The initial uptake of (benzene)(1,3-cyclohexadiene)ruthenium with no inhibitor on Si(100)-(2×1), with one H on each dimer atom versus amorphous SiO2 with 4.1 OH per nm² (precursor at 10 Pa) was studied in transition-state theory on rev-vdW-DF2//r2SCAN+rVV10 (no better than guessing on published processes) (remark: this method missed its lab check on sticking probabilities; first steps on ideal surfaces, not a film's selectivity; one patch of a glass that a learned potential made; the limits are for a further step that takes 1 s or no time; the slab has a lower form; this approach missed its lab check on selectivity; uptake on H-terminated Si may be too low; uptake on SiO2 may be too low), where its lower limit of log10 of the uptake rate on H-terminated Si over that on SiO2 (150 °C) equals -11.7, its lower limit of log10 of the uptake rate on H-terminated Si over that on SiO2 (250 °C) equals -11.8, its lower limit of log10 of the uptake rate on H-terminated Si over that on SiO2 (350 °C) equals -9.8, its upper limit of log10 of the uptake rate on H-terminated Si over that on SiO2 (150 °C) equals -3.3, its upper limit of log10 of the uptake rate on H-terminated Si over that on SiO2 (250 °C) equals 0.1 and its upper limit of log10 of the uptake rate on H-terminated Si over that on SiO2 (350 °C) equals 2.4.
Within r²SCAN, an O atom (neighbours Ga at 1.84 Å (which has 4 O), Zn at 1.96 Å (4 O), In at 2.15 Å (4 O); 2.68 Å from the defect) at an O vacancy (charge +1; the missing O was bonded to 2 In and 1 Ga; nearest metals In at 1.1 Å, In at 2.4 Å, Ga at 2.9 Å, Ga at 3.3 Å and Zn at 3.7 Å) in a-InGaZnO4 (cooling rate 270 K/ps) (remark: not checked against measurements; a learned potential made the glass; the structure isn't a minimum in HSE06; this form is never the stable one in HSE06) is found to have an isotropic ¹⁷O hyperfine coupling of -78.0 MHz, a principal ¹⁷O hyperfine value (smallest in size) of -66.0 MHz, a principal ¹⁷O hyperfine value (middle in size) of -66.0 MHz and a principal ¹⁷O hyperfine value (largest in size) of -103 MHz.